Calculated properties

Compound & Case & Functional & Remark & Result \\
\hline
breakdown of Mo(CH$_{3}$)Cl already adsorbed on molybdenum (110) into MoCl* and CH$_{3}$* & - & harmonic transition-state theory on optB88-vdW//rev-vdW-DF2 & the same calculation in rev-vdW-DF2 missed its lab check on barriers & log10 k$_{fwd}$ (s⁻¹) at 200 °C 3.7; log10 k$_{fwd}$ (s⁻¹) at 300 °C 5.2; log10 k$_{fwd}$ (s⁻¹) at 400 °C 6.3; log10(k$_{rev}$/s⁻¹) at 300 °C, per site at unit coverages 6.3 \\
Cl on O's site in amorphous In-Ga-Zn oxide (In:Ga:Zn = 5:1:6) & at an O site originally bonded to Ga at 1.87 Å, Zn at 2.02 Å, Zn at 2.10 Å, Zn at 2.14 Å & HSE06 (relaxed in HSE06) & a learned potential made the glass; not checked against measurements; one site in one model; may include the glass's own relaxation & charge-state transition level (1-/1+) under the CBM -0.82 eV \\